Simulation summary

Within r2SCAN+D3(BJ), Sc4Bi3S (space group Cmmm) is found to have a D(E) averaged from about 0.2 eV below to about 0.2 eV above E_F of 0.385 states/eV per atom.

Within PET-OMat-S (machine-learned potential), In2AlGaS4 (space group C2) (at 4 GPa) is found to have a mean atomic volume of 22 A^3/atom.